Crystal  Functional  Δz of Zr from the topmost clean-surface atoms (positive outward) [Å]  off-centre displacement of the zirconium atom [Å]  Nearest-neighbor Zr–Pd distance [Å]  Bader charge on Zr [e]  Largest shift in a host atom's position [Å]
Zr_Pd in the outermost atomic layer of Pd(100)  rev-vdW-DF2  0.00  0.00  2.72  1.59  0.07